Simulation summary

When Bi2Sb2SeS3Te2 (space group Pm) is calculated with PBE+D3(BJ), the conduction-band effective mass is 0.15 m_e. We ran GGA-PBE on Li₄Ga₂AlInO₈ (space group C2, monoclinic) and found that its conduction-band effective mass is 0.43 m_e. When MgZnGa₄O₈ (space group F4̄3m, cubic) is calculated with PW91, the conduction-band effective mass is 0.24 m_e. When Al6P3As2Sb (space group C2) is calculated with LAK, the conduction-band effective mass is 0.30 m_e. We ran GGA-PBEsol on Rb₃TlGa₄Se₄Te₄ (space group C222, orthorhombic) and found that its conduction-band effective mass is 0.29 m_e. When HfGeSi₄N₈ (space group I4̄, tetragonal) is calculated with GGA-PBE, the conduction-band effective mass is 0.47 m_e. We ran GGA-PBE on Rb₂KF₃ (space group C2/c, monoclinic) and found that its conduction-band effective mass is 0.49 m_e. When CsRbPdCl₆ (space group F4̄3m, cubic) is calculated with GGA-PBEsol, the conduction-band effective mass is 0.78 m_e. We ran SCAN on BaSrTiPbO₆ (space group Cm, monoclinic) and found that its conduction-band effective mass is 0.39 m_e. When an ultrathin sheet of SnPtSeS₃ is calculated with LDA, the conduction-band effective mass is 0.56 m_e. When β-Sn₃N₄ (space group P6₃/m, hexagonal) is calculated with r²SCAN, the conduction-band effective mass is 0.11 m_e. When ordered GaP₀.₄As₀.₆ (space group Cm, monoclinic) is calculated with GLLB-SC, the conduction-band effective mass is 0.08 m_e. We ran WC on ZnInGaTe₄ (space group I4̄, tetragonal) (remark: doubtful) and found that its conduction-band effective mass is 0.09 m_e. We ran vdW-DF-C09 on SrCaTiSnO₆ (space group Pmmm, orthorhombic) (remark: doubtful) and found that its conduction-band effective mass is 1.68 m_e. When Na₃Li₃Cl₄I₂ (space group P2/m, monoclinic) is calculated with GGA-PBE, the conduction-band effective mass is 0.40 m_e. We ran LDA on Ge₂NI (space group Pmn2₁, orthorhombic) and found that its conduction-band effective mass is 0.33 m_e.